compound	space group	system	theory	remark	result
rhombohedral Bi2Se3	-	F_{Se}, substituting at Wyckoff site 6c with 3 Bi around it at a mean 2.85 Å, best-case growth environment for doping, F at -3.57 eV and Se at -0.73 eV versus their elemental reservoirs	r2SCAN+rVV10 with HSE06 band edges	not checked against measurements	formation energy at the VBM for charge state +1 0.21 eV; formation energy at the VBM for charge state -1 2.57 eV; E_form (E_F at midgap) 0.61 eV
Ge4Se3S	P-1	Co on Ge's site, an ordered alloy, on the 2i site with 1 S + 2 Se neighbours at a mean 2.53 Å, in the growth that favours it most, with chemical potentials relative to the elements of -0.9 eV for Co and 0 eV for Ge	r2SCAN+rVV10 with HSE06 band edges	the defect may not keep this charge in a larger cell; not checked against measurements	formation energy at the VBM for charge state +1 1.64 eV